Simulation summary

* monoclinic HfO₂(-111) with hydroxyl coverages of 2.3 OH/nm² (terminal) and 2.3 OH/nm² (bridging), reaction O-H* + SiMe3(NHSiMe3) → O-SiMe3* + SiMe3(NH2) (first ligand exchange), 1.31 nm² surface cell: ωB97M-V//r²SCAN+rVV10 (remark: not checked against measurements; other bonds change too) ΔE_rxn from the separated reactants to the separated products -0.99 eV, reaction energy from separated reactants to adsorbed products, before desorption -2.37 eV, desorption energy of the gaseous product 1.38 eV
* low quartz (SiO₂), (Cuᵢ + Ge_Si) complex, charge +2, spin 1/2, about C1 symmetry, nucleus: O with 1 Si at 1.68 Å, 1 Ge at 1.78 Å and 1 Cu at 2.16 Å, 2.16 Å from the atom with the most spin: PBEsol on HSE06 geometries ¹⁷O A_iso -29.4 MHz, A_dip(¹⁷O) (A∥ = A_iso + 2A_dip) -10.8 MHz, Voronoi spin population of the atom 0.062 electrons